[DFT-PBE] MnCu (R-3m), (11-20) surface, 5.1 Å film (remark: not the ground state): WF = 4.03 eV
[DFT-PBEsol] 1T-LiTiS2 (P-3m1), (10-10) surface, 11.7 Å film: WF = 4.60 eV